Simulation summary

crystal  system  theory  remark  passivation reaction energy (negative if exothermic) exchanging atoms with graphite and H2 molecules (Fermi level at mid-gap of Si) [eV]  energy of passivation by CH4 with elimination of 1/2 H2 (E_F midway between the Si VBM and CBM, negative if exothermic) [eV]
Si4O5N2 on Si(001)  Si dangling bond (backed by three Si, a model of the Pb1 centre) with added CH3 near the interface, 1.1 Å into the Si from interface 2  DFT-HSE06  one site in one model; the site was built around H, so may be tight; a lower structure may be missing; its depth differs with its charge; not checked against measurements  -0.53  0.84